Computed values

Within r2SCAN, Nd2Cu(SO4)2(TeO3)2 (space group P-1) is found to have a total magnetization excluding 4f moments of 0.00 μB per formula unit.

Within r2SCAN, monoclinic Co3 Si1 Zr3 (space group C2/m) is found to have a Zr 4d partial density of states at the Fermi level per eV per Zr atom of 0.65, a Co 3d partial density of states at the Fermi level per eV per Co atom of 0.48 and a Si 3p partial density of states at the Fermi level per eV per Si atom of 0.21.

Within r2SCAN+rVV10 shifted to the HSE06 gap, monoclinic Cl4 Cu1 Sc1 (space group C2/c) is found to have a direct absorption onset at α = 1 μm⁻¹ of 3.46 eV, a calculated onset energy in excess of the band gap E_g of 0.24 eV, a direct absorption onset at α = 10 μm⁻¹ of 3.51 eV, a coefficient of direct absorption for 589 nm light of 0.00 per μm and a theoretical maximum power conversion efficiency of a 0.5 μm thick solar cell from direct absorption of 1.4 %.

MgNiPd4Ga2 (space group P4/mmm) was studied in r2SCAN, where its bare Drude plasma energy equals 3.62 eV, its lowest principal unscreened plasma frequency equals 3.44 eV, its ħω of the lowest plasmon equals 15.20 eV, its plasmonic figure of merit −ε′/ε″ at 633 nm equals 0.69, its absorptance averaged over the solar spectrum in the opaque limit equals 35 % and its T_vis of a 10 nm film equals 27 %.

V6NiAs (space group Pm-3) was studied in r2SCAN, where its N(E_F) equals 0.83 per eV per atom.

Within r2SCAN, trigonal Al1 O6 Sb2 (space group P321) is found to have a N(E_F) including spin-orbit coupling of 0.17 per eV per atom.

orthorhombic K7 Nb1 P4 (space group Pmn2_1) was studied in r2SCAN+rVV10 shifted to the HSE06 gap, where its index of refraction for a-polarized light (589 nm) equals 3.20, its refractive index along the b axis at 589 nm equals 3.10 and its refractive index along the c axis at 589 nm equals 3.14.

Within r2SCAN+rVV10, rhombohedral Cl4 La8 P3 Si1 (space group R-3m) is found to have a Drude plasma frequency of 3.41 eV, an RMS Fermi velocity of 5.00 ×10⁵ m/s, a ρλ of 22.6 ×10⁻¹⁶ Ω m², a lowest free-carrier plasma energy of 2.71 eV, an ω_p,max of 3.72 eV and a ρλ product along the best axis of 19.4 ×10⁻¹⁶ Ω m².

Within r2SCAN, tetragonal Al1 Ir1 Rh6 (space group P4/mmm) is found to have an EFG V_zz (Al) of -0.22 ×10²¹ V/m², a η_Q(Al) of 0.00, an Al quadrupolar coupling constant C_Q (absolute value) of 0.784 MHz and a position of the highest-frequency peak in the aluminum NQR spectrum of 0.235 MHz.

Within r2SCAN, tetragonal Cu2 Ge1 Pd1 Se4 (space group I-42m) is found to have a L* of 56, an a* of 8, a CIE 1976 b* coordinate of 7 and a CIE 1976 a,b chroma of 10.

CaCu3Co4O12 (space group Im-3) was studied in r2SCAN+U, where its Cu quadrupolar coupling constant C_Q (absolute value) equals 71.3 MHz, its position of the highest-frequency peak in the copper NQR spectrum equals 35.8 MHz, its EFG V_zz (Co) equals -0.87 ×10²¹ V/m², its η_Q(Co) equals 0.63, its Co quadrupolar coupling constant C_Q (absolute value) equals 8.87 MHz and its position of the highest-frequency peak in the cobalt NQR spectrum equals 1.82 MHz.

tetragonal Mn1 Rh6 V1 (space group P4/mmm) was studied in r2SCAN, where its V 3d partial density of states at the Fermi level per eV per V atom equals 0.92, its Mn 3d partial density of states at the Fermi level per eV per Mn atom equals 0.50 and its Rh 4d partial density of states at the Fermi level per eV per Rh atom equals 0.80.

Within r2SCAN+rVV10, triclinic C10H8FNO2S (space group P-1) is found to have a calculated minimum vertical gap between the valence and conduction bands of 4.38 eV.

rhombohedral In1 Ni3 S2 Sn1 (space group R-3m) was studied in r2SCAN, where its real part ε_1 of the complex permittivity for 633 nm light equals 0.93 and its imaginary part of the dielectric function at 633 nm equals 14.

Sm3Co2Ge3 (space group Cmcm) was studied in r2SCAN, where its maximum atomic-sphere spin moment excluding 4f moments equals 1.43 μB and its min E(other magnetic orders) − min E(altermagnetic orders) equals -50 meV per magnetic atom.

Within r2SCAN shifted to the HSE06 gap, monoclinic Na1 O4 Pb1 Pd1 (space group C2/c) is found to have a calculated onset energy in excess of the band gap E_g of 0.32 eV, a direct absorption onset at α = 10 μm⁻¹ of 2.20 eV, a coefficient of direct absorption for 589 nm light of 3.9 per μm and a theoretical maximum power conversion efficiency of a 0.5 μm thick solar cell from direct absorption of 18.7 %.

monoclinic vanadium(III) metaphosphate (space group Cc) was studied in r2SCAN+U, where its hole effective density of states (Nv) at room temperature equals 8.7e+20 per cm³, its ΔE to next VB (same spin) equals 0.00 eV and its absolute VBM↑–VBM↓ separation equals 1.92 eV.

Within r2SCAN, trigonal Cu4 Zn2 Zr3 (space group P-3m1) is found to have a distance between the nearest copper and zinc atoms of 2.48 Å, a closest Cu–Cu contact distance of 2.53 Å and a distance between the nearest zirconium and copper atoms of 2.62 Å.

Within r2SCAN, PrMgSn (space group Pnma) is found to have a Drude plasma frequency of 2.42 eV, an RMS Fermi velocity of 3.73 ×10⁵ m/s, a ρλ of 34.6 ×10⁻¹⁶ Ω m², a lowest free-carrier plasma energy of 2.08 eV, an ω_p,max of 2.63 eV and a ρλ product along the best axis of 31.8 ×10⁻¹⁶ Ω m².

monoclinic Ac2 F8 Ra1 (space group C2/m) was studied in r2SCAN, where its V/N equals 18 Å³ per atom.

Within r2SCAN, hexagonal As1 S1 Sc2 (space group P6_3/mmc) is found to have a C11 of 166 GPa, a C12 of 51.9 GPa, a C13 of 60.5 GPa, a C33 of 187 GPa and a C44 of 73.2 GPa.

Within r2SCAN+rVV10 shifted to the HSE06 gap, C17H18N2O2 (space group P-1) is found to have a direct absorption onset at α = 1 μm⁻¹ of 3.39 eV, a calculated onset energy in excess of the band gap E_g of 0.00 eV, a direct absorption onset at α = 10 μm⁻¹ of 3.41 eV, a coefficient of direct absorption for 589 nm light of 0.00 per μm and a theoretical maximum power conversion efficiency of a 0.5 μm thick solar cell from direct absorption of 1.8 %.

orthorhombic F2 O1 Ru1 (space group Pca2_1) was studied in r2SCAN+rVV10, where its average atomic basin volume of ruthenium from Bader analysis equals 10.4 Å³, its average atomic basin volume of oxygen from Bader analysis equals 9.4 Å³ and its average atomic basin volume of fluorine from Bader analysis equals 12.5 Å³.

Within r2SCAN, tetragonal Co1 Ga5 Hf1 (space group P4/mmm) is found to have a bare Drude plasma energy of 5.30 eV, a lowest principal unscreened plasma frequency of 3.29 eV, a ħω of the lowest plasmon of 15.47 eV, an absorptance averaged over the solar spectrum in the opaque limit of 42 %, a T_vis of a 10 nm film of 24 % and a spectral width of the hyperbolic regime of 0.00 eV.